TiSi2 on BeTe(110) / r2SCAN / interface energy: 1.20 J/m²
VSi2/Si(110) interface, with segregated Ge / r2SCAN / interface energy: 1.61 J/m²
HfMo2/4H-SiC(000-1) interface / r2SCAN / interface energy: 0.54 J/m²
PtSn4/CdZnTe2(001) interface / r2SCAN / interface energy: 0.46 J/m²
NbSn2/GaN(0001) interface / r2SCAN / interface energy: 1.56 J/m²
ZrCr2/ZnO(0001) interface / r2SCAN / interface energy: -2.72 J/m²
PdCu3/AlGaAs2(110) interface / r2SCAN / interface energy: 0.90 J/m²
SrVO3 on diamond(001) / r2SCAN / interface energy: 2.20 J/m²